First-principles data

Within PBEsol on HSE06 geometries, the F_i–Sn_Ga center in wurtzite GaN (charge +1, spin 1/2, about C1 symmetry, nucleus: Ga with 4 N at 1.94 to 1.95 Å, 1.95 Å from the atom with the most spin) is found to have a ⁶⁹Ga quadrupolar coupling constant C_Q of 15.0 MHz and a site spin magnetisation (Voronoi-cell integration) of -0.004 electrons.